Calculations on the Zr(Al)-V(Al) complex in wurtzite aluminum nitride (charge -1, spin 1/2, about C1 symmetry, nucleus: Al with 4 N at 1.87 to 1.89 Å, 1.87 Å from the atom with the most spin) with DD-PBE0 on HSE06 geometries (remark: the sign means little, as η is near 1) yield a quadrupole coupling eQVzz/h of ²⁷Al of -3.24 MHz.